DFT results

* Ac5As2O10Cl in C2/m: HSE06 computed smallest direct band-gap energy E_g,dir 4.74 eV, computed E_g^SOC 4.68 eV, computed lowest direct bandgap including spin-orbit interaction 4.74 eV
* ZrAuAl in Pnma: r2SCAN Fermi-level density of states g(E_F) in the presence of SOC 0.44 per eV per atom